formula	space group	case	method	calculated minimum direct band gap [eV]
AgAlO2	Pna21	at 8 GPa	hybrid DFT (HSE06)	2.785
B1 BaTe	-	under uniaxial strain of -1.5% in the [111] direction	B3PW91	2.983
AlGa₅N₆	Cm	+2.4% (010) biaxial strain	HSE06@PBE	2.914
SnAg₂BaSe₄	I222	under uniaxial strain of +1.5% in the [001] direction	r2SCAN+rVV10	0.638
Ag₇LiO₄	C2/m	+1.5% (100) biaxial strain	PBE0@PBE	2.017
In2PAs	Pmn21	-	hybrid DFT (HSE06)	0.871
HgZnTe2	R3m	on the lattice of CdZnTe2	WC	0.255
SnSiO₄	Cmmm	-2% (001) biaxial strain	DFT-PBEsol	2.413
Bi₂S₃	-	two-dimensional structure	PBE+D4	1.488
ScInGaN3	P3m1	+1.5% uniaxial strain along [1-100]	revPBE	0.928
CdMgF₄	Cmmm	+1% (001) biaxial strain	HSE06@PBE	6.474
Li₃PS₂Se₂	Fmm2	-	GW (G0W0 from PBE)	3.398